Simulation summary

Calculations on anti-ThCr2Si2-type La₂BiO₂ with DFT (PBE) (remark: doubtful) yield a density of states within about 0.2 eV of the Fermi level of 0.156 states/eV per atom. With DFT (LDA), we obtain for the (100) surface of Cr3Fe2 (C2/m) (5.7 Å film) a density of states within about 0.2 eV of the Fermi level of 1.454 states/eV per atom, a spin polarisation near the Fermi level of 6.12 % and a largest spin moment on one atom of 1.122 μB. Calculations on the (111) face of L12 TaCo₃ (8.4 Å film) with DFT (PBE) yield a density of states within about 0.2 eV of the Fermi level of 1.640 states/eV per atom. With PW91, we obtain for the (112̄0) face of niobium molybdenum nitride (NbMoN₂) (P6̄m2, hexagonal) (8.8 Å film) a density of states within about 0.2 eV of the Fermi level of 0.397 states/eV per atom. Calculations on the (010) face of Ta-W-Mo compound Ta₂W₃Mo (Cmm2, orthorhombic) (4.5 Å film) with optB88-vdW yield a density of states within about 0.2 eV of the Fermi level of 1.099 states/eV per atom. Calculations on the (010) face of orthorhombic WP₂ (22.3 Å film) with revPBE yield a density of states within about 0.2 eV of the Fermi level of 0.270 states/eV per atom. Calculations on a (001) slab of Pt-Ni compound PtNi₂ (about 12 Å thick ({110} on the underlying cubic axes)) with DFT (LDA) yield a density of states within about 0.2 eV of the Fermi level of 1.784 states/eV per atom, a spin polarisation near the Fermi level of -57.95 % and a largest spin moment on one atom of 0.747 μB. With RPBE, we obtain for HfZrCN (R3m, rhombohedral) a density of states within about 0.2 eV of the Fermi level of 0.246 states/eV per atom and a mean Fermi velocity of 8.384 10⁵ m/s. Calculations on the (10-10) surface of NiAuSn2 (P-3m1) (10.9 Å film) with DFT (PBEsol) yield a density of states within about 0.2 eV of the Fermi level of 0.611 states/eV per atom. With DFT (r2SCAN), we obtain for indium gold antimonide (In₂Au₃Sb₅) (R3m, rhombohedral) a density of states within about 0.2 eV of the Fermi level of 0.559 states/eV per atom. Calculations on the (100) face of Ta-Zr-Cu compound TaZrCu (I4mm, tetragonal) (7.2 Å film) with DFT (PBEsol) yield a density of states within about 0.2 eV of the Fermi level of 1.066 states/eV per atom. Calculations on the (100) face of tungsten cobalt boride (W₂CoB₂) (Immm, orthorhombic) (6.3 Å film) with DFT (LDA) yield a density of states within about 0.2 eV of the Fermi level of 0.557 states/eV per atom. Calculations on the (110) face of β-Sn (I4₁/amd, tetragonal) (6.3 Å film) with WC (remark: doubtful) yield a density of states within about 0.2 eV of the Fermi level of 0.968 states/eV per atom. With r2SCAN+D3(BJ)-ATM, we obtain for 2H-TaS₂ a density of states within about 0.2 eV of the Fermi level of 0.729 states/eV per atom. With DFT (LDA), we obtain for D03 TaW₃ a density of states within about 0.2 eV of the Fermi level of 0.385 states/eV per atom and a mean Fermi velocity of 8.028 10⁵ m/s. Calculations on a (100) slab of TaWGe₂Si₂ (about 8 Å thick (on the ordered crystal's own axes)) with rev-vdW-DF2 (remark: doubtful) yield a density of states within about 0.2 eV of the Fermi level of 0.685 states/eV per atom. With DFT (PBEsol), we obtain for the (001) surface of K (Im-3m) (15.6 Å film) (remark: doubtful: the k-mesh, or the interpolation on it, may be too coarse) a density of states within about 0.2 eV of the Fermi level of 0.927 states/eV per atom. Calculations on the (112̄0) face of Mg-Zr compound MgZr (R3̄m, rhombohedral) (10.6 Å film) with WC yield a density of states within about 0.2 eV of the Fermi level of 0.993 states/eV per atom. Calculations on the (101) face of phi-AgIn₂ (6.7 Å film) with DFT (PBE) yield a density of states within about 0.2 eV of the Fermi level of 0.509 states/eV per atom. Calculations on the (100) face of calcium palladium germanide (CaPd₂Ge₂) (I4/mmm, tetragonal) (8.7 Å film) with DFT (r2SCAN) yield a density of states within about 0.2 eV of the Fermi level of 0.545 states/eV per atom. Calculations on the (001) surface of CrSi (P213) (9.1 Å film) with DFT (r2SCAN) (remark: doubtful) yield a density of states within about 0.2 eV of the Fermi level of 0.938 states/eV per atom. Calculations on the (001) surface of RhCo2 (Immm) (15.4 Å film) with DFT (PBEsol) (remark: doubtful) yield a density of states within about 0.2 eV of the Fermi level of 1.377 states/eV per atom. With DFT (PBEsol), we obtain for a (111) slab of Zr-Al compound Zr₃Al (about 8 Å thick, with Cd for the outermost Al) a density of states within about 0.2 eV of the Fermi level of 1.452 states/eV per atom. Calculations on the (110) face of copper selenide (CuSe) (F4̄3m, cubic) (3.8 Å film) with DFT (r2SCAN) yield a density of states within about 0.2 eV of the Fermi level of 1.024 states/eV per atom. With DFT (r2SCAN), we obtain for the (100) surface of CaNiZnP2 (I-4m2) (7.7 Å film) (remark: doubtful) a density of states within about 0.2 eV of the Fermi level of 0.519 states/eV per atom. With DFT (PBEsol), we obtain for the (001) face of zirconium titanium nitride (ZrTi₄N₅) (Immm, orthorhombic) (15.1 Å film) a density of states within about 0.2 eV of the Fermi level of 0.434 states/eV per atom. Calculations on the (0001) face of hexagonal close-packed Ge (12.5 Å film) with DFT (PBEsol) yield a density of states within about 0.2 eV of the Fermi level of 0.537 states/eV per atom. With DFT (PBEsol), we obtain for the (010) face of orthorhombic PtSi (7.2 Å film) (remark: doubtful) a density of states within about 0.2 eV of the Fermi level of 0.360 states/eV per atom. Calculations on palladium nickel silicide (PdNiSi₂) (Pmn2₁, orthorhombic) with DFT (LDA) yield a density of states within about 0.2 eV of the Fermi level of 0.292 states/eV per atom. Calculations on NaCl-type LuBi with DFT (LDA) yield a density of states within about 0.2 eV of the Fermi level of 0.146 states/eV per atom. With AM05, we obtain for the (0001) surface of dhcp Co (P63/mmc) (13.9 Å film) a density of states within about 0.2 eV of the Fermi level of 0.879 states/eV per atom, a spin polarisation near the Fermi level of -60.97 % and a largest spin moment on one atom of 1.653 μB. Calculations on CoAg2Cu (C2/m) with PW91 yield a density of states within about 0.2 eV of the Fermi level of 0.892 states/eV per atom, a mean Fermi velocity of 2.901 10⁵ m/s, a spin polarisation near the Fermi level of -69.24 % and a largest spin moment on one atom of 1.698 μB.